Calculations on Mo3W2Ta3 (Pmmm) (+2% biaxial (001) strain at constant perpendicular cell length) with MN15-L yield a calculated Eg of 0.00 eV.
With DFT-PBEsol, we obtain for Zn2HgMgS3Se (Cm) a bulk elastic modulus of 64 GPa.
With SevenNet-0 (machine-learned potential), we obtain for PdMn (P4/mmm) (+3% biaxial (001) strain at constant perpendicular cell length) (remark: not the ground state) a ΔE vs. the undeformed cell of 23.28 meV per atom and a mean in-plane normal stress in the tension-positive convention of 7.781 GPa.
Calculations on MgSc2GeO6 (R3) with DFT-r2SCAN yield a calculated Eg of 5.04 eV.
With RPA@r2SCAN, we obtain for Ru5Nb3Ti2 (P4/mmm) a formation energy per atom of -0.43 eV/atom.
With SOGGA, we obtain for Fe3CeB2 (P6/mmm) a total magnetic moment per atom of 0.09 μ_B/atom.
With rVV10, we obtain for C4H3BrN2 (P21/c) (under 4 GPa) (remark: without LO-TO splitting) a maximum zone-center phonon frequency (no LO-TO splitting) of 3125 1/cm.
With EAM (force field), we obtain for NiPt2Ta (I4/mmm) (remark: doubtful: it relaxed to a cell whose proportions differ from the given one's by over 8%) a Hill shear modulus of 49.92 GPa, an E_VRH of 138.9 GPa, a relative energy vs. the Pmmn polymorph of 9.22 meV per atom, a Poisson's ratio (Voigt–Reuss–Hill average) of 0.391, an isotropic aggregate VP of 3.931 km/s and a polycrystalline transverse sound velocity of 1.661 km/s.
Calculations on Ge6TeSe3S2 (P1) (-3% (001) biaxial strain) with SevenNet-l3i5 (machine-learned potential) yield a ΔE vs. the undeformed cell of 7.922 meV per atom and a mean in-plane normal stress in the tension-positive convention of -1.712 GPa.
Calculations on L11 silver antimony telluride with PET-MAD-S 1.6 (machine-learned potential) yield a bulk elastic modulus of 47 GPa. Measurements on AgSbTe2 (Fm-3m) find a bulk modulus of 45 GPa.
With DFT-HSE06, we obtain for Y3C2 (R-3m) a formation energy per atom of -0.40 eV/atom.
With PET-OMat-S (machine-learned potential), we obtain for NbTaZn4O9 (P3c1) an elastic tensor component C44 of 32.88 GPa, a Poisson's ratio (Voigt–Reuss–Hill average) of 0.350, an isotropic aggregate VP of 5.685 km/s, a polycrystalline transverse sound velocity of 2.734 km/s and a Debye temperature from elastic wave velocities of 406.2 K.
With DFT-PBEsol, we obtain for Ca2ZnWO6 (I4/m) (remark: doubtful) an average electron effective mass of 2.28 m_0.
With DFT-PBEsol, we obtain for Pd7Nb (Fm-3m) (under 3 GPa) a calculated Eg of 0.00 eV.
Calculations on KNiSbBr2Cl4 (C2) with DFT-HSE06 yield an atomic volume of 31.0 Å3/atom.
With PET-OMat-S (machine-learned potential), we obtain for Nb2TiGe2 (P4/mbm) a formation energy per atom of -0.54 eV/atom.